DFT results

B_N in hexagonal boron nitride (expt. lattice, charge state -1, total spin 1/2, point group ≈ C3v) was studied in DD-PBE0 on HSE06 geometries, where its total spin-up minus spin-down population of the B atoms equals 0.84 electrons and its total spin-up minus spin-down population of the N atoms equals 0.16 electrons.
Within GGA-PBEsol, anatase TiO2 co-doped with 1 Y and 1 V on Ti sites per 16 formula units (lowest in energy of the arrangements tried, cell shape and volume relaxed, space group P1, parent anatase cell axes with a ≤ b) (remark: the same calculation in PBEsol on the r2SCAN+rVV10 structure missed its lab check) is found to have an electronic contribution to the permittivity along a of 6.42, an ε^∞_bb of 6.53 and an ε∞ along c of 6.06.
Within HSE06 on r2SCAN geometries, a Ga atom (bonded to 6 O; 3.80 Å from the defect) at an O vacancy holding one H (charge +1; as H on metal; the missing O was bonded to 3 Ga; nearest metals Ga at 2.0 Å, Ga at 2.0 Å, Ga at 2.2 Å, Ga at 3.1 Å and Ga at 3.3 Å) in Ga2O3 in the amorphous state (remark: such values missed their lab check; a learned potential made the glass; the sign means little, as η is near 1) is found to have a ⁷¹Ga QCC (C_Q) of 7.8 MHz.
The band of the bend of OH bonded to Hf (mixed with the torsion of OH bonded to Si; one mode per cell) at the reacting site after the step O-HfCl2(OH)* + H2O → O-HfCl(OH)2* + HCl (earlier: HfCl4 binds at O-H and loses Cl as HCl, then H2O replaces the grafted group's Cl with OH, releasing HCl) on α-cristobalite SiO2(101) with 4.9 single silanols per nm² (1.6 nm² cell) was studied in GGA-PBEsol (remark: not checked against measurements; the product may have lower forms; less sure, as it couples to atoms that were held), where its surface-normal component of the infrared intensity per cell equals 4.9 km/mol.